Computed values

When B4 Cd1 Ge1 (Pmmm) is calculated with r²SCAN, the computed band gap is 0.00 eV. We ran HSE06 on ordered CdS0.5Se0.5 (P3m1) and found that its computed band gap is 1.67 eV. We ran HSE06 on tetragonal PbTiO3 (P4mm) (+1.2% uniaxial strain along [001]) and found that its computed band gap is 3.26 eV. When InScN2 (P3m1) (on the lattice of InAlN2) is calculated with GGA-PBEsol, the computed band gap is 1.79 eV. We ran optB88-vdW+U on ordered Mg0.5Zn0.5SnO3 (R3) and found that its computed band gap is 2.30 eV. We ran HSEsol on As1 N4 Sc1 Y2 (Pmm2) (at p = 4 GPa) (remark: doubtful: the step to a band edge, which was taken from another method's bands, may not hold here) and found that its computed band gap is 0.54 eV. We ran GGA-PBEsol on ordered Mg0.5Cd0.5F2 (Cmmm) and found that its computed band gap is 4.06 eV. We ran PBE+D3(BJ) on a freestanding sheet of Br6 Sn1 Zn2 and found that its computed band gap is 2.80 eV. We ran LDA on Ba2 Fe1 Mo1 Se6 (I4/m) (at p = 3 GPa) (remark: doubtful) and found that its computed band gap is 0.00 eV. We ran GGA-PBE on La4N2S3 (Pnnm) and found that its computed band gap is 1.18 eV. We ran r²SCAN+rVV10 on Bi5 Sb3 Se12 (Pm) (+5.4% shear, axes [100] and [010]) and found that its computed band gap is 1.08 eV. When Ga1 K1 Se2 (I-42d) (under biaxial strain of +2.4% in the (001) plane) is calculated with HSE06@PBE, the computed band gap is 2.38 eV. When wurtzite aluminum nitride (under biaxial strain of -1.5% in the (11-20) plane) is calculated with PBEsol0, the computed band gap is 6.18 eV. As measured, unstrained AlN (hexagonal, P63mc) has a band gap of 5.9 eV (293 K). When ordered Hf0.25Zr0.5Ti0.25Se2 (P-4m2) is calculated with GGA-PBE (remark: doubtful: the gap is so narrow that the bands may be crossed or inverted), the computed band gap is 0.12 eV. When rutile GeO2 (P42/mnm) (+2.25% biaxial strain in the (001) plane) is calculated with HSE06, the computed band gap is 2.57 eV. Experiment gives unstrained GeO2 (rutile, P42/mnm) a band gap of 4.6 eV. We ran HSE06@PBE on ordered Si0.5Sn0.5 (I212121) and found that its computed band gap is 0.69 eV.